Computed values

- low-density amorphous structure of InGaZnO4 at 5.53 grams per cubic centimetre, O atom (bonded to 1 In, 1 Ga and 1 Zn; to 1 In, 1 Ga and 2 Zn without the defect; 2.98 Å from the defect) at an O vacancy (charge +2; the missing O was bonded to 2 In and 1 Ga; nearest metals In at 2.4 Å, In at 2.5 Å, Ga at 2.9 Å, Ga at 3.0 Å and Zn at 3.1 Å): DFT-r2SCAN (remark: not checked against measurements; a learned potential made the glass; without the cell's charged background, about 0.2 eV higher per unit of positive charge; with the core hole its sign may differ) initial-state oxygen 1s core-electron binding energy minus its mean value in the film without defects 0.25 eV, initial-state ΔBE(O 1s) vs. the same atom without the defect 0.32 eV